Task: estimate the r2SCAN+rVV10 result for Hg3Te2I2 (space group Pmmn) (no spin).
Answer: formation energy -0.27 eV/atom